Within r2SCAN, H substituting for Si in an off-center position in NbSi2 (P6222) (remark: another form has nearly the same energy) is found to have a relaxation volume (243-site supercell) of -0.4 Å³, a distance from the defect atom to the nearest Si atom of 1.68 Å, a displacement of the H defect atom from the center of its site of 1.05 Å and a Bader charge of the H defect atom of -0.57 e.

Within LAK on r2SCAN geometries, an In atom (bonded to 5 O at 2.01 to 2.36 Å) in amorphous In-Zn mixed oxide with a molar In-to-Zn ratio of 1:1 (defect-free, quenched sample 4) (remark: such values missed their lab check, which had only other elements; a learned potential made the glass) is found to have a quadrupole coupling C_Q of ¹¹⁵In of -408 MHz.